* As₂BaRu₂ (space group I4/mmm), at p = 20 GPa: PBEsol unit-cell parameter a 4.075 Å, c-axis length 10.41 Å, density 9.400 g/cm^3, mean nearest-neighbour distance 2.534 Å
* CS₂Ti₂ (space group I4/mmm), at p = 2 GPa: LDA (remark: doubtful) electronic DOS in a window of about ±0.2 eV centered on the Fermi energy 0.285 states/eV per atom
* InNi₃Pd₃Sn (space group Pmm2): PBEsol electronic DOS in a window of about ±0.2 eV centered on the Fermi energy 1.138 states/eV per atom, spin polarization ratio near the Fermi energy -43.84 %, largest single-site spin moment (m_max) 0.677 μ_B
* As₂Cl₂InTa (space group Pm): PBE+D3(BJ) heat of formation -0.39 eV/atom
* BiSbSnTe₄ (space group I4̄m2): r2SCAN average volume per atom 34.8 Å³/atom
* ordered ReSe₀.₂₅Te₁.₇₅ (space group P3m1), at the lattice parameters of W₄SeTe₇: PBEsol computed energy gap 0.00 eV
* Na₂O₄Os (space group P6̄2m), ε_biax = -1.2% in the (0001) plane: PBE (remark: doubtful: the gap is so narrow that the bands may be inverted) CBM effective mass 8.96 m_0
* Hf₃S₈Sn (space group I4̄2m): PBE average volume per atom 20.9 Å³/atom